Computed values

vdW-DF3-opt1 run on Zr3Rh2Ga4 [P-6] finished: electronic density of states near the Fermi level (within about 0.2 eV) = 0.372 states/eV per atom
r²SCAN run on CuGeF6 [R-3], on the lattice of CuSiF6 finished: mean distance to the closest neighbouring atom = 1.825 Å, average distance from the Ge site to its 6 nearest neighbors = 1.802 Å
rev-vdW-DF2 run on SeOI2 [Pmmn] finished: D_calc = 4.855 g/cm³, mean distance to the closest neighbouring atom = 2.293 Å, unit-cell edge length a = 4.067 Å, length of lattice vector b = 13.42 Å, cell length c = 4.373 Å, Se-site bond distance averaged over the first neighbor shell = 1.645 Å
DFT-LDA run on Rh4InAl3 [P4/mmm], -2% biaxial strain in the (001) plane finished: electronic density of states near the Fermi level (within about 0.2 eV) = 0.289 states/eV per atom